We ran AM05 on FeTa$_3$S$_6$ (P6$_3$22) and found that its calculated bandgap energy is 0.00 eV. In experiments on it, the band gap is 0 eV (metallic, no gap).
We ran WC on MnTiCa$_2$O$_6$ (P4/mmm) (remark: not the ground state) and found that its calculated bandgap energy is 0.00 eV.
When AgCuAl2 (R3m) is calculated with PBE+D2, the calculated bandgap energy is 0.00 eV.
When B2 MnNi (Pm-3m) ([111] axis strained uniaxially by -4.5%) is calculated with rSCAN, the calculated bandgap energy is 0.00 eV. In the lab, unstrained MnNi (L1_0, P4/mmm) shows a band gap of 0 eV (a metal, no gap).